Simulation summary

| crystal | symmetry | theory | remark | dilute-limit residual resistivity increase per at.% of excess Al, off-stoichiometry accommodated by vacancies on the Sc sublattice [micro-ohm cm] |
|---|---|---|---|---|
| AlSc | #221 | PBEsol + defect scattering theory | not checked against measurements; this defect holds the excess only below a site fraction of about 1e-03 at 400 °C | 27.0 |